First-principles data

tetragonal lead titanate (P4mm, no. 99), +0.8% uniaxial deformation along [110]
functional: GGA-PBEsol
lowest zone-center optical phonon frequency (negative if imaginary): 81.88 cm^-1
direction-averaged optical dielectric constant: 7.287
static refractive index n(0) averaged over directions: 2.700
experiment: unstrained PbTiO3 (P4mm): electronic permittivity = 6.25; unstrained PbTiO3 (tetragonal, P4mm): refractive index = 2.75 (at 589 nm)

orthorhombic ThZnSe3 (Cmcm, no. 63)
functional: SevenNet-l3i5 (machine-learned potential)
lowest zone-center optical phonon frequency (negative if imaginary): -76.77 cm^-1

zinc-blende GaP (F-43m), -3% biaxial strain in the (001) plane
functional: GFN1-xTB (tight binding)
lowest zone-center optical phonon frequency (negative if imaginary): 316.6 cm^-1

tetragonal V2CN (P4/mmm, no. 123)
functional: vdW-DF-C09
lowest zone-center optical phonon frequency (negative if imaginary): 199.5 cm^-1

tetragonal CaSrO4 (I422, no. 97), -1.5% uniaxial deformation along [001]
functional: GGA-PBEsol
lowest zone-center optical phonon frequency (negative if imaginary): 166.7 cm^-1

CuGaS2 (P4/mmm), +3% uniaxial strain along [001], other dimensions held
functional: CHGNet 0.3.0 (machine-learned potential)
lowest zone-center optical phonon frequency (negative if imaginary): -226.0 cm^-1

In4TeSeS2 (P3m1)
functional: DFT-LDA
lowest zone-center optical phonon frequency (negative if imaginary): 27.34 cm^-1

tetragonal Y2Ga3N5 (I4/mmm, no. 139)
functional: MACE-MPA-0 (machine-learned potential)
lowest zone-center optical phonon frequency (negative if imaginary): -332.6 cm^-1

trigonal Cu2GaAlO4 (P-3m1, no. 164), (10-10) biaxial strain, ε = +3.6%
functional: GGA-PBEsol
lowest zone-center optical phonon frequency (negative if imaginary): 72.39 cm^-1

orthorhombic BaSnO2 (Cmc21, no. 36)
functional: rVV10
lowest zone-center optical phonon frequency (negative if imaginary): -115.8 cm^-1

zinc oxide, +1% uniaxial deformation along [11-20]
functional: DFT-LDA
lowest zone-center optical phonon frequency (negative if imaginary): 86.93 cm^-1

trigonal Al5InN6 (P31m, no. 157), (0001) biaxial strain, ε = -3%
functional: PET-OMAD-S (machine-learned potential)
lowest zone-center optical phonon frequency (negative if imaginary): 154.8 cm^-1

NbTi3Si3Ge (Pm)
functional: PET-OMAD-S (machine-learned potential)
lowest zone-center optical phonon frequency (negative if imaginary): -30.07 cm^-1

trigonal MgSiNSb (P3m1, no. 156)
functional: SevenNet-0+D3(BJ) (machine-learned potential)
remark: doubtful: it relaxed to a cell whose proportions differ from the given one's by over 8%
lowest zone-center optical phonon frequency (negative if imaginary): 95.55 cm^-1

rhombohedral SnHgSeTe (R3m, no. 160)
functional: rVV10
lowest zone-center optical phonon frequency (negative if imaginary): 57.40 cm^-1

cubic GaAl3N4 (P-43m, no. 215), (001) biaxial strain, ε = +1.6%
functional: GGA-PBEsol
lowest zone-center optical phonon frequency (negative if imaginary): 240.9 cm^-1
direction-averaged optical dielectric constant: 4.947
static refractive index n(0) averaged over directions: 2.224
double refraction (ne − no): 0.002